Calculated properties

GFN1-xTB (tight binding) run on GaAl3SbPAs2 (space group Amm2) finished: mean atomic volume = 23.0 Å3/atom
DFT (PBEsol) run on Nb2Ir3 (space group I4/mmm, #139) finished: mean atomic volume = 15.8 Å3/atom